DFT results

monoclinic CCe2Os2Si2 (C2/m) by DFT-r2SCAN -> Os–C nearest-neighbor distance 1.90 Å, Os–Si nearest-neighbor distance 2.40 Å, Ce–C nearest-neighbor distance 2.73 Å
monoclinic K2O11Sb4 (C2/m) by DFT-r2SCAN -> Sb–O nearest-neighbor distance 1.91 Å, K–O nearest-neighbor distance 2.81 Å
orthorhombic MoSiV2 (Ama2) by DFT-r2SCAN -> V–Mo nearest-neighbor distance 2.36 Å, closest V–V contact distance 2.36 Å, V–Si nearest-neighbor distance 2.63 Å
orthorhombic FeLa3 (Pnma) by DFT-r2SCAN -> La–Fe nearest-neighbor distance 2.36 Å
orthorhombic C2CoGd (Amm2) by DFT-r2SCAN -> closest C–C contact distance 1.37 Å, Co–C nearest-neighbor distance 1.94 Å, Gd–C nearest-neighbor distance 2.66 Å
orthorhombic C2NiSm (Amm2) by DFT-r2SCAN -> closest C–C contact distance 1.36 Å, Ni–C nearest-neighbor distance 1.95 Å, Sm–C nearest-neighbor distance 2.70 Å
orthorhombic B3Ni6Zn (Cmc21) by DFT-r2SCAN -> Ni–B nearest-neighbor distance 1.94 Å, Zn–B nearest-neighbor distance 2.24 Å
monoclinic Ba2S8Zr3 (C2/m) by r2SCAN+rVV10 -> Zr–S nearest-neighbor distance 2.50 Å, Ba–S nearest-neighbor distance 3.06 Å
triclinic C20H22Mo2N2O8 (P-1) by r2SCAN+rVV10 -> H–C nearest-neighbor distance 1.08 Å, C–O nearest-neighbor distance 1.27 Å, N–C nearest-neighbor distance 1.34 Å, closest C–C contact distance 1.35 Å, Mo–O nearest-neighbor distance 2.09 Å
Li2AgMnBr6 (P1) by r2SCAN+U+rVV10 -> Mn–Br nearest-neighbor distance 2.57 Å, Li–Br nearest-neighbor distance 2.63 Å, Ag–Br nearest-neighbor distance 2.67 Å
W2B3 (Imm2) by DFT-r2SCAN -> closest B–B contact distance 1.77 Å, W–B nearest-neighbor distance 2.25 Å
SrMg2SnGe (I4mm) by DFT-r2SCAN -> Sn–Ge nearest-neighbor distance 2.74 Å, Mg–Ge nearest-neighbor distance 2.76 Å, Sr–Sn nearest-neighbor distance 3.55 Å
triclinic C24H22I6S6 (P-1) by r2SCAN+rVV10 -> C–H nearest-neighbor distance 1.08 Å, closest C–C contact distance 1.38 Å, C–S nearest-neighbor distance 1.69 Å, closest I–I contact distance 2.91 Å
tetragonal Ag4BaSb2 (P42/mnm) by DFT-r2SCAN -> Ag–Sb nearest-neighbor distance 2.86 Å, Ba–Sb nearest-neighbor distance 3.44 Å
tetragonal Ba3GeS5 (I4/mcm) by r2SCAN+rVV10 -> Ge–S nearest-neighbor distance 2.19 Å, Ba–S nearest-neighbor distance 3.09 Å
orthorhombic Al5CuLaPd (Imm2) by DFT-r2SCAN -> Cu–Al nearest-neighbor distance 2.36 Å, Pd–Al nearest-neighbor distance 2.40 Å, La–Cu nearest-neighbor distance 3.18 Å